DFT results

r2SCAN run on PSb2Sc4Se (space group P4/mmm, #123) finished: ΔHf = -1.4 eV per atom
PBEsol run on CoRu4Ti2W (space group C2/m, #12) finished: mean atomic volume = 14 A^3/atom